First-principles data

We ran DFT (PBEsol) on zinc-blende InP (F-43m) (-4.5% biaxial strain in the (001) plane) and found that its calculated E$_{g}$ is 0.58 eV. Measurements on unstrained InP (sphalerite, F-43m) find a band gap of 1.3 eV. When MgSnZn$_{2}$O$_{4}$ (C2/m, No. 12) (at 4 GPa) is calculated with HSE06@PBE, the calculated direct gap E$_{g}$,dir is 2.026 eV. We ran DFT (PBE) on lanthanum tantalate (LaTaO$_{4}$) (P-4m2, No. 115) (remark: doubtful) and found that its CBM effective mass is 0.86 m₀. We ran DFT (PBEsol) on NaMn$_{2}$InTe$_{4}$ (I-42m, No. 121) (+4.5% uniaxial strain along [110]) and found that its calculated direct gap E$_{g}$,dir is 1.375 eV. When WMo$_{7}$N$_{8}$ (Cm, No. 8) (+3% biaxial strain in the (010) plane) is calculated with DFT (r2SCAN), the maximum first-shell Mo–neighbour separation r$_{max}$ is 2.346 Å and the ε$_{⊥}$ (normal to the (010) plane) is -1.671 %. When LiNbO3-type lithium tantalate (+1.6% uniaxial strain along [0001]) is calculated with r2SCAN+SOC, the strain energy E$_{s}$ is 1.976 meV/atom and the stress along the uniaxial loading direction (positive for tension) is 3.783 GPa. When BiSb$_{3}$S$_{3}$Te$_{3}$ (R3m, No. 160) is calculated with r2SCAN+D4, the calculated E$_{g}$ is 0.44 eV. We ran vdW-DF-C09 on Sn$_{2}$Re$_{2}$S$_{7}$Se (P3m1, No. 156) (+2% biaxial strain in the (0001) plane) and found that its average DOS within approximately ±0.4 eV of the Fermi level is 0.324 states/eV per atom. We ran PET-OMat-S (machine-learned potential) on Nb$_{6}$PtAl (Pm-3, No. 200) (remark: without LO-TO splitting) and found that its ω$_{max}$(Γ) is 281 1/cm. We ran rSCAN on a nanosheet of HfSSe (remark: doubtful) and found that its ionization energy is 6.18 eV. We ran vdW-DF on NbSiC$_{2}$ (R3m, No. 160) (remark: doubtful: it includes the strain energy of another functional's geometry) and found that its heat of formation is 0.05 eV per atom. When GeSi$_{3}$O$_{8}$ (C2/m, No. 12) (+1% biaxial strain in the (001) plane) is calculated with PBE+D3(BJ), the CBM effective mass is 0.42 m₀. We ran SevenNet-0+D3(BJ) (machine-learned potential) on InGa$_{3}$Se$_{4}$ (P3m1, No. 156) and found that its bulk modulus B is 31 GPa. We ran DFT (LDA) on cubic perovskite cesium tin bromide and found that its volume is 36.5 A^3/atom. We ran DFT (PBEsol) on Al$_{3}$PAs$_{2}$ (Imm2, No. 44) (-0.5% uniaxial strain along [010]) and found that its static dielectric constant κ is 11.2. When Ta$_{2}$MoCo$_{9}$ (R3m, No. 160) (-1.6% biaxial strain in the (0001) plane) is calculated with revPBE, the average DOS within approximately ±0.4 eV of the Fermi level is 0.921 states/eV per atom.